Simulation summary

compound  symmetry  case  theory  remark  result
In₂SeS  P6̄m2  P-6m2 order with 0% unlike pairs  PET-OMat-S+D3(BJ) (machine-learned potential)  -  energy relative to the P-6m2 order with 33% unlike pairs -0.388 meV/atom
TiNbCo₄  F4̄3m  +3% biaxial strain in the (110) plane, other dimensions held  PBEsol  -  mean distance to the nearest neighbour 2.479 Å; shortest distance from Co to its first shell of neighbours 2.317 Å; longest distance from Co to its first shell of neighbours 2.415 Å
TiPtS₄  C2/m  -  HSE06  -  theoretical smallest direct gap 1.271 eV
Zr₃Si₃N₈  P6̄  -  PBEsol  without LO-TO splitting  highest zone-center phonon frequency 950 cm-1